According to r2SCAN+U+rVV10, CuAsO4 (Cmmm) has an E_f of -0.98 eV per atom.
At the r2SCAN meta-GGA level, Pd2TlP2 (I4/mmm) shows an E_f of -0.22 eV per atom.
According to r2SCAN meta-GGA, Ti7NbN8 (Fm-3m) has an E_f of -1.84 eV per atom.
According to r2SCAN meta-GGA, CsTa12Ge3C6Cl6 (P-62m) has an E_f of -0.79 eV per atom.
According to r2SCAN meta-GGA, Au5Ir3Te6 (Cmcm) has an E_f of -0.08 eV per atom.
At the rev-vdW-DF2 level, bismuth(III) selenide (P-3c1) shows an E_f of -0.37 eV per atom. As measured, Bi2Se3 (R-3m) has a formation enthalpy of -140.2 kJ/mol, or -0.2906 eV/atom (298 K).
At the HSE06 hybrid DFT level, stannite-type Cu2ZnSiTe4 shows an E_f of -0.31 eV per atom.
According to r2SCAN+rVV10, BeCN2 (Cmc21) has an E_f of -0.65 eV per atom.
At the r2SCAN+rVV10 level, Lu6Bi9MgTe24 (R3m) shows an E_f of -0.73 eV per atom.
At the r2SCAN meta-GGA level, Hf4Ti2Os4Pd3 (I4/mmm) shows an E_f of -0.72 eV per atom.
At the r2SCAN meta-GGA level, Nb2MoB2 (P4/mbm) shows an E_f of -0.72 eV per atom.
According to HSE06 hybrid DFT, sodium trititanate (P21/m) has an E_f of -2.89 eV per atom. Measurements on it find a formation enthalpy of -3479.8 kJ/mol (monoclinic, 298.15 K).
According to r2SCAN meta-GGA, NaCu4O5 (P-1) has an E_f of -0.88 eV per atom.
According to r2SCAN meta-GGA, MnTiN2 (P-3m1) has an E_f of -1.25 eV per atom.
At the HSE06 hybrid DFT level, Rb3GdSc2O6 (C2/m) shows an E_f of -2.71 eV per atom.
According to r2SCAN meta-GGA, cubic tantalum monocarbide has an E_f of -0.68 eV per atom. Experiment gives it a formation enthalpy of -35 kcal/mol (298 K).
According to r2SCAN meta-GGA, samarium mononitride (Fm-3m) (treated as non-magnetic) has an E_f of -1.75 eV per atom. Experiment gives SmN (rock salt, Fm-3m) a formation enthalpy of -330 kJ/mol.
At the HSE06+D3 level, Sn5Sb5O17F3 (P1) shows an E_f of -1.65 eV per atom.
At the r2SCAN meta-GGA level, CsNi2B2 (P21/c) shows an E_f of -0.20 eV per atom.
At the r2SCAN meta-GGA level, Ra4HfZr2TaO12 (P4/mmm) shows an E_f of -3.41 eV per atom.
According to r2SCAN meta-GGA, Pb2InTe2I (Cmcm) has an E_f of -0.47 eV per atom.
According to r2SCAN meta-GGA, Ba3Fe3N5 (P-1) has an E_f of -0.56 eV per atom.
At the r2SCAN meta-GGA level, hexagonal CoNiP shows an E_f of -0.51 eV per atom.
At the r2SCAN+rVV10 level, Sr3GeO5 (P4/ncc) shows an E_f of -2.85 eV per atom.